DFT results

rev-vdW-DF2 gives the decomposition of adsorbed SiCl2I2 to adsorbed SiClI2 and adsorbed Cl on the silicon-terminated (10-11) face of hexagonal MoSi2 (remark: an earlier saddle may be higher) a length of the breaking Cl-Si bond in the transition state of 3.07 Å, a ν_imag of the transition state (magnitude, slab frozen) of 46 1/cm, a net QTAIM charge on the adsorbate in the transition state of -0.94 e and a ZPE(TS) − ZPE(reactant state) of -0.05 eV.
rev-vdW-DF2 predicts that the reaction SiCl2I* → SiClI* + Cl* on Si/Ti-terminated C54-TiSi2(131) (axes a < b < c) (remark: the saddle is mainly another motion than the bond's breaking; further bonds break past the saddle) has a length of the breaking Cl-Si bond in the transition state of 2.30 Å, a ν_imag of the transition state (magnitude, slab frozen) of 34 1/cm, a net QTAIM charge on the adsorbate in the transition state of -0.60 e and a ZPE(TS) − ZPE(reactant state) of 0.00 eV.